Calculated properties

1. TaW (space group Cmmm), Mo incorporated on the W sublattice (Mo_W), 12.5% Mo: DFT (r2SCAN) near-Fermi-level density of states (DOS, window half-width ≈ 0.4 eV) 0.694 states/eV per atom